Relaxed structures from a DFT study of the etch step (*Si)(*SiH)2Si• + PF5(g) → (*Si)(*SiH)2SiF + PF4(g) (the dangling bond taking F from PF5) on Si(110), with one H on each top Si atom

They can include metastable forms, forms that only their symmetry keeps from distorting, and reference structures, such as a clean host or a free molecule. Many lattices were held, and may come from another functional. Learned potentials proposed many of the starting structures, and made any amorphous part.

A slab (5 F, 23 H, 1 P and 60 Si atoms, net moment 1 μB), relaxed in r2SCAN+rVV10 with the first 24 atoms held:
89
Lattice="11.531 0 0 0 10.8715 0 0 0 27.5" pbc="T T F"
H 0 0.874 6
H 3.844 0.874 6
H 7.687 0.874 6
H 1.922 3.203 6
H 5.766 3.203 6
H 9.609 3.203 6
H 0 6.309 6
H 3.844 6.309 6
H 7.687 6.309 6
H 1.922 8.639 6
H 5.766 8.639 6
H 9.609 8.639 6
Si 0 0 7.214
Si 3.844 0 7.214
Si 7.687 0 7.214
Si 1.922 4.077 7.214
Si 5.766 4.077 7.214
Si 9.609 4.077 7.214
Si 0 5.436 7.214
Si 3.844 5.436 7.214
Si 7.687 5.436 7.214
Si 1.922 9.513 7.214
Si 5.766 9.513 7.214
Si 9.609 9.513 7.214
Si 0 1.363 9.123
Si 3.845 1.36 9.126
Si 7.685 1.36 9.125
Si 1.924 2.717 9.125
Si 5.765 2.718 9.126
Si 9.607 2.717 9.124
Si 0 6.797 9.124
Si 3.846 6.795 9.127
Si 7.685 6.795 9.126
Si 1.923 8.154 9.125
Si 5.765 8.155 9.129
Si 9.608 8.154 9.125
Si 0 0.006 11.039
Si 3.846 0.006 11.046
Si 7.684 0.006 11.046
Si 1.922 4.077 11.04
Si 9.608 4.077 11.04
Si 0 5.433 11.037
Si 3.846 5.434 11.046
Si 7.685 5.434 11.045
Si 1.922 9.52 11.036
Si 5.765 9.515 11.049
Si 9.608 9.521 11.036
Si 5.765 4.075 11.051
Si -0.001 6.796 12.947
Si 1.915 8.157 12.947
Si 9.615 8.157 12.946
Si -0.001 1.36 12.96
Si 3.837 1.356 12.973
Si 7.693 1.356 12.973
Si 1.92 2.721 12.958
Si 5.765 2.708 12.988
Si 9.61 2.721 12.958
Si 3.841 6.805 12.952
Si 7.689 6.805 12.951
Si 5.765 8.161 12.975
Si 5.765 4.185 14.805
Si 1.909 4.084 14.868
Si 9.621 4.084 14.868
Si 0 5.436 14.858
Si 3.812 5.449 14.88
Si 7.718 5.449 14.879
Si 1.915 9.511 14.86
Si 5.765 9.529 14.889
Si 9.615 9.511 14.859
Si -0.001 10.859 14.865
Si 3.83 10.856 14.879
Si 7.7 10.856 14.879
H 3.785 0.855 16.088
H 7.746 0.856 16.087
H 11.529 0.856 16.08
H 1.89 3.212 16.077
H 9.641 3.212 16.077
H 0 6.31 16.07
H 3.822 6.33 16.081
H 7.709 6.331 16.08
H 1.906 8.632 16.068
H 5.765 8.644 16.092
H 9.623 8.632 16.067
F 5.765 1.984 17.276
F 7.334 3.519 17.549
F 4.202 3.522 17.555
P 5.768 3.479 17.788
F 5.77 5.06 17.811
F 5.771 3.215 19.303

A slab (5 F, 23 H, 1 P and 60 Si atoms, net moment 1 μB), relaxed in r2SCAN+rVV10 with the first 24 atoms held:
89
Lattice="11.531 0 0 0 10.8715 0 0 0 27.5" pbc="T T F"
H 0 0.874 6
H 3.844 0.874 6
H 7.687 0.874 6
H 1.922 3.203 6
H 5.766 3.203 6
H 9.609 3.203 6
H 0 6.309 6
H 3.844 6.309 6
H 7.687 6.309 6
H 1.922 8.639 6
H 5.766 8.639 6
H 9.609 8.639 6
Si 0 0 7.214
Si 3.844 0 7.214
Si 7.687 0 7.214
Si 1.922 4.077 7.214
Si 5.766 4.077 7.214
Si 9.609 4.077 7.214
Si 0 5.436 7.214
Si 3.844 5.436 7.214
Si 7.687 5.436 7.214
Si 1.922 9.513 7.214
Si 5.766 9.513 7.214
Si 9.609 9.513 7.214
Si 0 1.359 9.127
Si 3.842 1.359 9.127
Si 7.689 1.358 9.127
Si 1.921 2.717 9.126
Si 5.765 2.713 9.119
Si 9.61 2.717 9.127
Si 0 6.795 9.126
Si 3.842 6.798 9.123
Si 7.688 6.799 9.122
Si 1.92 8.155 9.126
Si 5.765 8.155 9.126
Si 9.61 8.155 9.126
Si 0 0.002 11.046
Si 3.842 0 11.045
Si 7.688 0 11.046
Si 1.92 4.077 11.044
Si 5.765 4.084 11.026
Si 9.609 4.076 11.044
Si -0.001 5.436 11.044
Si 3.84 5.436 11.037
Si 7.689 5.436 11.035
Si 1.921 9.513 11.045
Si 5.765 9.515 11.045
Si 9.61 9.513 11.044
Si 5.765 2.712 12.933
Si 7.683 6.797 12.949
Si 3.839 1.358 12.964
Si 7.691 1.358 12.966
Si 11.529 1.36 12.967
Si 1.92 2.721 12.964
Si 9.608 2.723 12.967
Si -0.001 6.793 12.963
Si 3.845 6.795 12.953
Si 1.92 8.152 12.962
Si 5.764 8.157 12.965
Si 9.609 8.153 12.962
Si 5.767 4.106 14.816
Si 1.917 4.086 14.877
Si 9.61 4.087 14.881
Si 3.835 5.434 14.871
Si 7.695 5.44 14.867
Si 11.529 5.43 14.876
Si 1.922 9.52 14.87
Si 5.764 9.522 14.876
Si 9.605 9.519 14.872
Si 3.843 10.864 14.876
Si 7.685 10.865 14.878
Si 11.529 10.858 14.872
H 3.839 0.866 16.088
H 7.689 0.865 16.09
H 11.529 0.857 16.086
F 5.776 3.103 16.113
H 1.921 3.214 16.089
H 9.603 3.218 16.095
H 3.857 6.315 16.077
H 7.672 6.332 16.065
H 11.53 6.308 16.085
H 1.923 8.646 16.083
H 5.763 8.646 16.087
H 9.603 8.643 16.083
F 7.614 4.249 18.199
F 4.435 4.471 18.426
P 6.034 4.299 18.52
F 5.96 2.808 18.921
F 6.18 5.018 19.885

A slab (5 F, 23 H, 1 P and 60 Si atoms, net moment 1 μB), relaxed in r2SCAN+rVV10 with the first 24 atoms held:
89
Lattice="11.531 0 0 0 10.8715 0 0 0 27.5" pbc="T T F"
H 0 0.874 6
H 3.844 0.874 6
H 7.687 0.874 6
H 1.922 3.203 6
H 5.766 3.203 6
H 9.609 3.203 6
H 0 6.309 6
H 3.844 6.309 6
H 7.687 6.309 6
H 1.922 8.639 6
H 5.766 8.639 6
H 9.609 8.639 6
Si 0 0 7.214
Si 3.844 0 7.214
Si 7.687 0 7.214
Si 1.922 4.077 7.214
Si 5.766 4.077 7.214
Si 9.609 4.077 7.214
Si 0 5.436 7.214
Si 3.844 5.436 7.214
Si 7.687 5.436 7.214
Si 1.922 9.513 7.214
Si 5.766 9.513 7.214
Si 9.609 9.513 7.214
Si 0 1.363 9.124
Si 3.845 1.36 9.125
Si 7.686 1.36 9.125
Si 1.924 2.719 9.125
Si 5.766 2.718 9.129
Si 9.608 2.718 9.125
Si 0 6.797 9.124
Si 3.846 6.795 9.126
Si 7.685 6.796 9.125
Si 1.923 8.155 9.126
Si 5.766 8.156 9.13
Si 9.608 8.155 9.126
Si 0 0.006 11.041
Si 3.847 0.008 11.047
Si 7.685 0.008 11.047
Si 1.922 4.078 11.04
Si 9.609 4.078 11.04
Si 0 5.434 11.036
Si 3.845 5.436 11.045
Si 7.686 5.436 11.045
Si 1.923 9.521 11.037
Si 5.766 9.517 11.049
Si 9.609 9.521 11.037
Si 5.766 4.077 11.054
Si 0.001 6.795 12.947
Si 3.842 6.812 12.948
Si 7.69 6.812 12.948
Si 1.912 8.159 12.95
Si 9.62 8.159 12.949
Si 0 1.36 12.962
Si 3.835 1.359 12.974
Si 7.696 1.359 12.974
Si 1.919 2.723 12.959
Si 5.766 2.708 12.992
Si 9.612 2.723 12.959
Si 5.766 8.17 12.979
Si 5.767 4.198 14.798
Si 1.91 4.088 14.867
Si 9.622 4.088 14.867
Si 0.001 5.441 14.86
Si 3.811 5.457 14.874
Si 7.722 5.457 14.874
Si 1.914 9.511 14.862
Si 5.766 9.538 14.895
Si 9.617 9.511 14.862
Si 0 10.86 14.868
Si 3.826 10.858 14.879
Si 7.706 10.858 14.879
H 0 0.858 16.083
H 3.765 0.862 16.083
H 7.767 0.861 16.083
H 1.896 3.22 16.078
H 9.637 3.219 16.078
H 0 6.313 16.072
H 3.827 6.335 16.077
H 7.706 6.336 16.077
H 1.908 8.634 16.071
H 9.624 8.633 16.071
H 5.766 8.653 16.098
F 5.767 1.968 17.146
F 4.198 3.493 17.492
F 7.339 3.491 17.492
P 5.768 3.448 17.709
F 5.769 5.028 17.797
F 5.768 3.125 19.214

A slab (5 F, 23 H, 1 P and 60 Si atoms, net moment 1 μB), relaxed in r2SCAN+rVV10 with the first 24 atoms held:
89
Lattice="11.531 0 0 0 10.8715 0 0 0 27.5" pbc="T T F"
H 0 0.874 6
H 3.844 0.874 6
H 7.687 0.874 6
H 1.922 3.203 6
H 5.766 3.203 6
H 9.609 3.203 6
H 0 6.309 6
H 3.844 6.309 6
H 7.687 6.309 6
H 1.922 8.639 6
H 5.766 8.639 6
H 9.609 8.639 6
Si 0 0 7.214
Si 3.844 0 7.214
Si 7.687 0 7.214
Si 1.922 4.077 7.214
Si 5.766 4.077 7.214
Si 9.609 4.077 7.214
Si 0 5.436 7.214
Si 3.844 5.436 7.214
Si 7.687 5.436 7.214
Si 1.922 9.513 7.214
Si 5.766 9.513 7.214
Si 9.609 9.513 7.214
Si 0 1.361 9.124
Si 3.844 1.36 9.125
Si 7.687 1.36 9.125
Si 1.923 2.718 9.125
Si 5.766 2.716 9.124
Si 9.609 2.718 9.125
Si 0 6.796 9.124
Si 3.844 6.795 9.126
Si 7.686 6.796 9.126
Si 1.922 8.153 9.125
Si 5.765 8.153 9.127
Si 9.609 8.153 9.125
Si 0 0.002 11.041
Si 3.845 0 11.041
Si 7.686 0 11.04
Si 1.921 4.078 11.041
Si 5.765 4.079 11.043
Si 9.61 4.078 11.041
Si 0 5.436 11.039
Si 3.843 5.436 11.045
Si 7.687 5.436 11.045
Si 1.922 9.516 11.039
Si 5.765 9.511 11.047
Si 9.609 9.516 11.039
Si 0 1.359 12.96
Si 3.838 1.356 12.96
Si 7.694 1.356 12.96
Si 1.92 2.719 12.957
Si 5.766 2.705 12.967
Si 9.611 2.719 12.956
Si 0 6.797 12.954
Si 3.842 6.802 12.958
Si 7.689 6.802 12.958
Si 1.917 8.157 12.955
Si 5.765 8.159 12.975
Si 9.614 8.157 12.955
Si 5.766 4.149 14.801
Si 1.913 4.081 14.868
Si 9.618 4.081 14.867
Si 0 5.432 14.861
Si 3.826 5.433 14.877
Si 7.705 5.433 14.876
Si 1.919 9.518 14.866
Si 5.766 9.534 14.883
Si 9.612 9.518 14.866
Si 0 10.861 14.868
Si 3.835 10.865 14.87
Si 7.696 10.865 14.87
H 0 0.861 16.082
H 3.806 0.876 16.073
H 7.725 0.877 16.072
H 1.899 3.208 16.078
H 9.632 3.208 16.077
H 0 6.301 16.077
H 3.842 6.304 16.087
H 7.689 6.303 16.088
H 1.919 8.643 16.077
H 9.612 8.644 16.077
H 5.766 8.659 16.093
F 5.767 1.922 17.5
F 4.216 3.466 17.674
F 7.313 3.471 17.681
F 5.761 5.004 17.942
P 5.764 3.427 17.971
F 5.76 3.209 19.489
